{"formula": "intermetallic Ca2Au5Al2", "sg": "P4/mmm", "case": "under biaxial strain of -0.5% in the (100) plane", "xc": "DFT (PBEsol)", "volume per atom [Å3/atom]": 19.7}
{"formula": "platinum telluride PtTe5", "sg": "Cmmm", "xc": "r2SCAN meta-GGA", "volume per atom [Å3/atom]": 31.5}
{"formula": "Ag3SCl2", "sg": "Immm", "xc": "DFT (PBEsol)", "volume per atom [Å3/atom]": 19.2}
{"formula": "barium magnesium sulfide Ba2MgS3", "sg": "P-3m1", "xc": "r2SCAN meta-GGA", "volume per atom [Å3/atom]": 27.3}